Simulation summary

Within CCSD(T)//ωB97X-D3(BJ), the gas-phase dissociative ionization e⁻ + CoCl2(NH2) → CoCl(NH2)⁺ + Cl + 2 e⁻ (remark: not checked against measurements; a ground state's spin is unsure) is found to have a thermodynamic threshold energy at 0 K of 11.54 eV.
gaseous V(NH2)3 (name: triamidovanadium) was studied in PBE0-D3(BJ)//ωB97X-D3(BJ) (remark: not checked against measurements), where its vertical ionization energy equals 7.51 eV, its AIE equals 6.90 eV, its electron affinity (adiabatic) equals 0.44 eV and its vertical detachment energy of the anion equals 1.00 eV.
Within PBEsol + Boltzmann transport with a constant mean free path, CaCu2P2 (I4/mmm) (r2SCAN structure) (remark: the same calculation in r2SCAN missed its lab check; the mean Hall coefficient's sign depends on the scattering that is assumed) is found to have an ordinary Hall effect (OHE) coefficient in a weak a-axis magnetic field at 295 K (negative for electrons) of -3.57 ×10⁻¹⁰ m³/C, a 295 K low-field ordinary Hall coefficient (B along c, electrons negative, holes positive) of -5.85 ×10⁻¹⁰ m³/C and an ordinary RH at 295 K (low-field limit, directional average, negative if electron-like) of -4.33 ×10⁻¹⁰ m³/C.
anatase TiO2 with 1 S for O in 8 formula units (stress-free, space group P1, the ideal anatase cell's axes a ≤ b) was studied in DFT-PBEsol (remark: the same calculation in PBEsol on the r2SCAN+rVV10 structure missed its lab check; functionals give different space groups), where its ε∞,aa equals 6.88, its high-frequency relative permittivity ε∞ in the b direction equals 7.54 and its optical dielectric constant along the c axis equals 6.76.
One Ne atom in a-SiCN:H with 39 at.% H (modeled as Si₃₆N₂₂C₂₈H₅₄) (most stable site in a single supercell, center 2.72 Å from the nearest unperturbed host atom, shortest guest–host distance d(Ne–H) = 2.73 Å, static) was studied in r2SCAN+rVV10 (remark: the glass is a bond-switching model), where its net charge on the Ne atom by Bader partitioning equals -0.02 e, its maximum displacement d_max of any glass atom equals 0.02 Å and its glass deformation energy E_def equals 0.00 eV.
Within DFT-r2SCAN, an O atom (neighbours Zn at 1.98 Å (which has 4 O), In at 2.13 Å (6 O), In at 2.19 Å (6 O), In at 2.23 Å (5 O)) in amorphous In-Ga-Zn oxide (In:Ga:Zn = 3:1:2) (defect-free, quenched sample 2) (remark: not checked against measurements; a learned potential made the glass) is found to have an O 1s binding energy shift in the initial-state approximation, relative to the O mean in the pristine film of -0.54 eV.
Within optB88-vdW//rev-vdW-DF2, *Ti(NH₃)I₄ → *Ti(NH₃)I₃ + *I on the N/Ti-terminated TiN(100) facet (remark: the same calculation in rev-vdW-DF2 missed its lab check) is found to have an Ea from the adsorbed reactant of 0.48 eV.
Within r2SCAN-D4//ωB97X-D3(BJ), the gas-phase dissociative ionization e⁻ + SnCl3(acac) → SnCl2(acac) + Cl⁺ + 2 e⁻ (acac: acetylacetonato) (remark: not checked against measurements) is found to have a thermodynamic threshold energy at 0 K of 16.46 eV.
The reaction [C4H9S]* + CoCp(CO)2 → C5H5* + [C4H9S]Co(CO)2 (CoCp(CO)2 = dicarbonyl(cyclopentadienyl)cobalt) at a full inhibitor layer of butanethiol (bound by BuSH → C4H9S* + ½ H2; 5.7 per nm²) on bare Ru(0001) (1.57 nm² cell, gas at 10 Pa) was studied in transition-state theory on r2SCAN+rVV10 (remark: not checked against measurements; a higher saddle may lie on the way; an inhibitor lifts off the surface, over an unknown barrier; from a constrained structure, not a true saddle; includes a rearrangement of the surface; other bonds change too; the products lie above the transition state; the top may be a constrained point on the way into the layer; with estimated vibrations), where its Arrhenius activation energy of the reaction from the adsorbed state at 250 °C equals 2.34 eV, its log10(ν / s⁻¹) of the reaction out of the adsorbed state at 250 °C equals 11.6, its base-10 logarithm of the unimolecular rate constant from the adsorbed state in s⁻¹ at 250 °C equals -10.9 and its log10 of the probability of reaction per gas-surface collision at 250 °C equals -25.3.
an O vacancy near an interface of the HfO₂/SiO₂/Si(110) stack (1.9 Å into the amorphous SiO2 from interface 1, the upper (110) face of Si against SiO2, total charge 0, reaction: Si-Si + H2 → Si-H + H-Si) was studied in HISS (remark: one path at one site in one model; not checked against measurements), where its Ea (forward) equals 1.88 eV, its reverse activation energy equals 2.43 eV and its energy change of the reaction (products minus reactants) equals -0.54 eV.
The zirconium–hydrogen complex (Zr(Hf)–Hᵢ) in monoclinic HfO₂ (P2₁/c) (charge -1, atom: Hf with 1 H at 2.00 Å and 7 O at 2.05 to 2.30 Å, 2.0 Å from the defect) was studied in DFT-r2SCAN, where its ground-state q_Bader(Hf) equals 2.58 e and its defect-induced change in the Bader charge on hafnium equals -0.07 e.
Within rev-vdW-DF2, C absorbed interstitially just under the Si-terminated PtSi(011) surface (axes b < a < c, 1.3 C atoms/nm², most stable site 2.37 to 4.73 Å deep) is found to have a height of C relative to the top atomic plane of the clean surface of -4.66 Å, a distance from the carbon atom to its nearest silicon neighbor of 1.83 Å, a distance from the carbon atom to its nearest platinum neighbor of 2.06 Å and an AIM atomic charge q_C of -1.98 e.
Within CCSD(T)//PBE0-D3(BJ), the gas-phase reaction Y(tBu)Cl2 → YCl2 + tBu (remark: not checked against measurements) is found to have a ΔH_diss(298 K) of the bond of 250.7 kJ mol⁻¹.
Within ωB97M-V//ωB97X-D3(BJ), the gas-phase protolysis Ni(CH2CHCH2)Cp + HI → Ni(CH2CHCH2)I + CpH (remark: this method missed its lab check on activation energies) is found to have a ΔH‡(298 K) relative to separated reactants on the singlet surface of 47.6 kJ mol⁻¹.
Within r2SCAN+rVV10//PBE0-D3(BJ), the gas-phase reaction Al(C2H5)2(MeCp) → AlH(C2H5)(MeCp) + C2H4 (remark: the same calculation in ωB97M-V missed its lab check on main-group barriers) is found to have an enthalpy barrier at 298 K for one step of 141.4 kJ mol⁻¹.
Within r2SCAN ΔSCF on r2SCAN+rVV10 geometries, a C atom (bonded to 3 H and Al; one of 2 alike) of intact adsorbed AlMe2Cl on β-Si₃N₄(0001) surface with 6.0 NH₂ and 6.0 NH groups per nm² (at a coverage of 0.67/nm²) (remark: not checked against measurements) is found to have a C 1s binding energy shift relative to C bonded to 3 H and Al in gas-phase AlMe2Cl of -2.72 eV, an initial-state part of the C 1s shift (relative to C bonded to 3 H and Al in gaseous AlMe2Cl) of -1.81 eV and a final-state (screening) part of the C 1s shift (relative to C bonded to 3 H and Al in gaseous AlMe2Cl) of -0.91 eV.
Ni(CO)4 adsorbed on Ni/Si-terminated NiSi(010) (axes b < a < c) was studied in detailed balance with unit sticking on rev-vdW-DF2 (remark: this method missed its lab check on binding energies), where its log10 k_des(200 °C) in s⁻¹ equals 2.1, its log10 k_des(300 °C) in s⁻¹ equals 4.9 and its log10 k_des(400 °C) in s⁻¹ equals 6.9.
Within r2SCAN+rVV10 on rescaled r2SCAN geometries, fluorine hopping between interstitial positions in CoAl (Pm3̄m) (remark: not checked against measurements; run without spin, though r2SCAN would give the crystal moments) is found to have a classical energy barrier to three-dimensional migration (no ZPE) of 0.23 eV and a 3D diffusion barrier with r2SCAN zero-point correction of 0.21 eV.
gaseous Co(EtCp)H⁻ (anion of: (ethylcyclopentadienyl)hydridocobalt) was studied in ωB97M-V//ωB97X-D3(BJ), where its spin multiplicity of the ground state equals 3.
the gas-phase dissociation RuCl2(OH) → RuCl2 + OH was studied in B2GP-PLYP-D3(BJ)//ωB97X-D3(BJ) (remark: not checked against measurements; a ground state's spin is unsure), where its bond dissociation energy D_0 equals 2.47 eV.
the wet chemical oxidation of the Si-Ge bond in SiGe (cluster model SiH(GeH₃)(OH)-GeH₃) by HO₂⁻ in water (3 additional explicit water molecules, 1 M etchant, stepwise oxidation) was studied in ωB97M-V/SMD//B3LYP-D4 (remark: this method missed its lab check), where its electronic energy of the reactant complex relative to the isolated reactants equals -69.5 kJ mol⁻¹, its electronic energy of the Si–O bond-forming first transition state with respect to the separated reactants equals -47.5 kJ mol⁻¹, its adduct-intermediate electronic energy measured from the reactants at infinite separation equals -67.0 kJ mol⁻¹, its electronic energy of the second transition state relative to the separated reactants (Ge-O forms, Si-Ge breaks, O-O breaks and H transfer) equals -45.4 kJ/mol and its electronic energy of the post-reaction complex with respect to the separated reactants equals -522.6 kJ mol⁻¹.
Within transition-state theory on HSE06-D3(BJ)//r2SCAN+rVV10, the reaction OH* + EtOH → OEt* + H2O (EtOH = ethanol) on methylated amorphous SiO₂ with 2.8 Si-CH₃/nm² and 1.4 OH/nm² (model of SiOCH) (1.45 nm² surface unit cell, gas-phase pressure of 10 Pa) (remark: r2SCAN+rVV10 missed its lab check on sticking probabilities; one patch of a glass that a learned potential made; the slab may have a lower form; with estimated vibrations) is found to have a lg(r_net / s⁻¹) per site, competing pathways excluded, T = 150 °C of -7.2, a lg(r_net / s⁻¹) per site, competing pathways excluded, T = 250 °C of -5.9, a lg(r_net / s⁻¹) per site, competing pathways excluded, T = 350 °C of -5.0 and a lg(r_net / s⁻¹) per site, competing pathways excluded, T = 450 °C of -4.4.
an anatase TiO₂/SnO₂ (001) superlattice (2 and 2 cation planes in turn, stress-free, space group Pmma, the ideal anatase cell's axes a ≤ b) was studied in PBEsol on r2SCAN+rVV10 geometries (remark: this method missed its lab check), where its ε∞,aa equals 5.59, its high-frequency relative permittivity ε∞ in the b direction equals 5.14 and its optical dielectric constant along the c axis equals 5.07.
A Ga atom (bonded to 6 O at 1.89 to 2.10 Å) in amorphous In-Ga-Zn oxide (In:Ga:Zn = 2:1:2) (defect-free, quenched sample 4) was studied in HSE06 on r2SCAN geometries (remark: such values missed their lab check; a learned potential made the glass; the sign means little, as η is near 1), where its C_Q(⁷¹Ga) equals 14.7 MHz.